DFT results

compound	space group	case	method	remark	surface formation energy [J m⁻²]
wurtzite CuCl(11-20)	-	5.7 Å thick layer	PW91	-	0.0
baddeleyite-type NbNO(010)	P2_1/c	5.0 Å thick layer	GGA-PBEsol	-	2.9
CoPtSi2(010)	Pmc2_1	17.7 Å thick layer	r²SCAN	-	2.2
TaW(100)	Cmmm	9.7 Å thick layer	GGA-PBEsol	doubtful: it includes the strain energy of another functional's geometry	3.8